Formula	Space group	System	Theory	Remark	Density of states within about 0.2 eV of the Fermi energy [states/eV per atom]
tetragonal Pd4As	#114	(101) face, slab thickness = 7.6 Å	DFT (r2SCAN)	-	0.552
hexagonal Y3PtZn3Si2	#189	(10-10) face, slab thickness = 11.7 Å	hybrid DFT (HSE06)	-	0.330
trigonal ScHf2N3	#164	(10-10) face, slab thickness = 11.0 Å	rev-vdW-DF2	-	0.278
orthorhombic Ca2Pd2Cu	#71	(100) face, slab thickness = 4.2 Å	DFT (r2SCAN)	doubtful	0.513
tetragonal SrNiGa3	#107	(100) face, slab thickness = 10.7 Å	HSE12s	doubtful	0.456
Be2Ru	P63/mmc	(10-10) surface, 7.5 Å film	r2SCAN+SOC	-	0.672
cubic ZrAg2In	#225	(110) face, slab thickness = 9.5 Å	BEEF-vdW	-	0.685
Ba4AsP	P4/mmm	(101) surface, 4.4 Å film	WC	-	1.643
D022 NbAl3	-	(100) face, slab thickness = 9.6 Å	r2SCAN+rVV10	-	0.412
B20 NiSi	P213	(001) surface, 8.9 Å film	hybrid DFT (HSE06)	-	0.190
monoclinic Ta5Mo2	#12	(001) face, slab thickness = 21.5 Å	hybrid DFT (HSE06)	-	0.651
tetragonal MgHfBi	#129	-	optB88-vdW	-	0.325